{"compound": "Mo4SSe7", "space_group": "Cm, no. 8", "system": "under 2 GPa pressure", "method": "GFN1-xTB (tight binding)", "harmonic average of the effective mass of holes over crystal directions [mₑ]": 1.084}
{"compound": "Hg2Zn3S4Se", "space_group": "Imm2", "method": "mBJ", "harmonic average of the effective mass of holes over crystal directions [mₑ]": 0.523}
{"compound": "LaNbO4", "space_group": "P-4m2", "system": "at 12 GPa", "method": "PBE", "harmonic average of the effective mass of holes over crystal directions [mₑ]": 1.813}
{"compound": "SnGe2SiO8", "space_group": "Cmm2", "system": "-1% biaxial strain in the (001) plane", "method": "vdW-DF-cx", "harmonic average of the effective mass of holes over crystal directions [mₑ]": 1.396}
{"compound": "ZrHf2Sr3O9", "space_group": "P4/mmm, no. 123", "method": "PBEsol", "remark": "doubtful", "harmonic average of the effective mass of holes over crystal directions [mₑ]": 1.222}
{"compound": "hafnon (HfSiO4)", "system": "uniaxial strain ∥ [100]: +2.4%", "method": "PBEsol", "harmonic average of the effective mass of holes over crystal directions [mₑ]": 2.277}
{"compound": "CuAu-I InAlAs2", "system": "uniaxial strain ∥ [110]: -0.8%", "method": "GLLB-SC", "harmonic average of the effective mass of holes over crystal directions [mₑ]": 0.173}
{"compound": "HfSiC2", "space_group": "P63mc", "method": "optB88-vdW", "harmonic average of the effective mass of holes over crystal directions [mₑ]": 0.407}
{"compound": "NbTaY2O8", "space_group": "C2, no. 5", "method": "PBEsol", "harmonic average of the effective mass of holes over crystal directions [mₑ]": 1.786}
{"compound": "TiPb9O11", "space_group": "P4, no. 75", "method": "PBE+D3(BJ)", "harmonic average of the effective mass of holes over crystal directions [mₑ]": 1.657}
{"compound": "AlY2InN4", "space_group": "P3m1, no. 156", "system": "(0001)-plane biaxial strain: +1%, cell clamped out of plane", "method": "LDA", "remark": "doubtful", "harmonic average of the effective mass of holes over crystal directions [mₑ]": 1.855}
{"compound": "W2ZnCdO8", "space_group": "P2, no. 3", "system": "(100) in-plane biaxial strain of -1.5%", "method": "PBEsol", "remark": "doubtful", "harmonic average of the effective mass of holes over crystal directions [mₑ]": 1.043}
{"compound": "ScYSi2O7", "space_group": "C2, no. 5", "method": "RPBE", "harmonic average of the effective mass of holes over crystal directions [mₑ]": 2.527}
{"compound": "GaAlCu2O4", "space_group": "P-3m1, no. 164", "method": "PBE", "remark": "doubtful", "harmonic average of the effective mass of holes over crystal directions [mₑ]": 4.126}
{"compound": "Al2In3P5", "space_group": "R3m, no. 160", "system": "(0001) in-plane biaxial strain of -1.2%", "method": "PBE", "harmonic average of the effective mass of holes over crystal directions [mₑ]": 0.237, "strain energy [meV per atom]": 3.271, "average in-plane stress (tensile positive) [GPa]": -1.824}
{"compound": "TiMgGeO5", "space_group": "Amm2, no. 38", "system": "(010) in-plane biaxial strain of -1.2%", "method": "r2SCAN+rVV10", "remark": "doubtful", "harmonic average of the effective mass of holes over crystal directions [mₑ]": 1.106}